When a neutral Si atom on As's site in clean InAs(110) (1.57 nm² cell) is calculated with rev-vdW-DF2//r²SCAN+rVV10 (remark: r2SCAN+rVV10 missed its lab check), the segregation energy from the sixth atomic layer to the top atomic layer (negative if favourable) is 0.23 eV, the segregation energy from the sixth atomic layer to the second atomic layer (negative if favourable) is 0.01 eV, the segregation energy from the sixth atomic layer to the third atomic layer (negative if favourable) is 0.03 eV and the segregation energy from the sixth atomic layer to the fourth atomic layer (negative if favourable) is -0.01 eV.

We ran rev-vdW-DF2//r²SCAN+rVV10 on a neutral O atom on P's site in clean (110) surface of InP (1.47 nm² cell) (remark: r2SCAN+rVV10 missed its lab check) and found that its segregation energy from the sixth atomic layer to the top atomic layer (negative if favourable) is -0.59 eV, its segregation energy from the sixth atomic layer to the second atomic layer (negative if favourable) is -0.19 eV, its segregation energy from the sixth atomic layer to the third atomic layer (negative if favourable) is 0.05 eV and its segregation energy from the sixth atomic layer to the fourth atomic layer (negative if favourable) is -0.04 eV.

When a neutral Si atom on Sb's site in clean (110) surface of AlSb (1.61 nm² cell) is calculated with HSE06-D3(BJ)//r²SCAN+rVV10 (remark: r2SCAN+rVV10 missed its lab check; its electronic state is in doubt), the segregation energy from the sixth atomic layer to the top atomic layer (negative if favourable) is -0.29 eV, the segregation energy from the sixth atomic layer to the second atomic layer (negative if favourable) is -0.14 eV, the segregation energy from the sixth atomic layer to the third atomic layer (negative if favourable) is 0.02 eV and the segregation energy from the sixth atomic layer to the fourth atomic layer (negative if favourable) is -0.04 eV.

When a neutral O atom on As's site in clean (110) surface of InAs (1.57 nm² cell) is calculated with r²SCAN+rVV10 (remark: this method missed its lab check), the segregation energy from the sixth atomic layer to the top atomic layer (negative if favourable) is -0.67 eV, the segregation energy from the sixth atomic layer to the second atomic layer (negative if favourable) is -0.21 eV, the segregation energy from the sixth atomic layer to the third atomic layer (negative if favourable) is 0.08 eV and the segregation energy from the sixth atomic layer to the fourth atomic layer (negative if favourable) is -0.05 eV.